## GaAlNP in Pmm2, -0.5% uniaxial strain along [100]
DFT-PBE results
maximum first-shell N–neighbour separation r_max: 2.094 Å
average lateral strain: 0.137 %

## AlGa₂N₃ in Cm, (100) plane strained biaxially by -4.5%
DFT-PBE results
maximum first-shell N–neighbour separation r_max: 1.961 Å
ε⊥ (normal to the (100) plane): 3.409 %

## GeSi5N8 in Pm, +1% uniaxial strain along [010]
DFT-r2SCAN results
maximum first-shell N–neighbour separation r_max: 1.831 Å
average lateral strain: -0.189 %

## ordered YSc₀.₅In₀.₅N₂ in C2/m, (100) plane strained biaxially by -1%
DFT-PBE results
maximum first-shell N–neighbour separation r_max: 2.426 Å
ε⊥ (normal to the (100) plane): 0.509 %

## CN₅Ti₆ in P2/m, -3% axial strain in the [010] direction
DFT-r2SCAN results
maximum first-shell N–neighbour separation r_max: 2.166 Å
average lateral strain: 0.721 %

## CN₄Nb₃Ti₂ in Immm, (010) plane strained biaxially by +2.4%
DFT-PBEsol results
maximum first-shell N–neighbour separation r_max: 2.246 Å
ε⊥ (normal to the (010) plane): -1.096 %

## BN in Fmm2, -3% uniaxial strain along [010]
rev-vdW-DF2 results
maximum first-shell N–neighbour separation r_max: 1.450 Å
average lateral strain: -0.004 %

## HfN₃Zr₂ in Cmcm, (001) plane strained biaxially by -1%
DFT-PBEsol results
maximum first-shell N–neighbour separation r_max: 2.277 Å
ε⊥ (normal to the (001) plane): 0.414 %

## ordered Hf₁.₅Ti₀.₅N in Amm2, +1.2% axial strain in the [001] direction
DFT-PBEsol results
maximum first-shell N–neighbour separation r_max: 2.233 Å
average lateral strain: -0.235 %

## orthorhombic MgSiN2 in Pna21, -0.5% biaxial strain in the (010) plane
DFT-PBE results
maximum first-shell N–neighbour separation r_max: 1.768 Å
ε⊥ (normal to the (010) plane): 0.422 %

## ordered In₀.₇₅Al₀.₂₅N in Cm, (001) plane strained biaxially by -1.5%
DFT-r2SCAN results
maximum first-shell N–neighbour separation r_max: 2.218 Å
ε⊥ (normal to the (001) plane): 1.361 %

## AlB2N3 in Amm2
PBE+D3(BJ) results
maximum first-shell N–neighbour separation r_max: 1.653 Å

## AsN₄ScY₂ in Pmm2
DFT-PBE results
maximum first-shell N–neighbour separation r_max: 2.381 Å

## GaNPSb in Pm, -0.75% axial strain in the [001] direction
DFT-PBEsol results
maximum first-shell N–neighbour separation r_max: 2.322 Å
average lateral strain: 0.230 %

## AlB₃N₃P in Pmm2
PBE+D3(BJ) results
maximum first-shell N–neighbour separation r_max: 1.566 Å

## Ga4Al4N7As in Pm, -0.8% uniaxial strain along [100]
DFT-PBE results
maximum first-shell N–neighbour separation r_max: 2.030 Å
average lateral strain: 0.201 %